crystal & case & method & remark & Si 2p3/2 core ionization energy (relative to the vacuum level of the surface with no adsorbate, calibrated using one experimental peak) [eV] & Si 2p3/2 core-level shift with respect to the substrate line [eV] \\
\hline
F-terminated amorphous SiO$_{2}$ (4.1 F nm⁻²) & surface Si atom (bonded to 3 O and F, and to O of the adsorbate; 1.3 Å below the adsorbate-free surface's top heavy atom) beside intact adsorbed Hf(MeCp)2Me(OMe), coverage 0.69 per nm² & HSE06 ΔSCF on r2SCAN+rVV10 geometries & its lab check passed, but had no case like this; one small patch, and a learned potential made the glass; the surface is metastable, as it has a lower form; partly dissociated, with a bond stretched by over 18% & 109.41 & -0.16 \\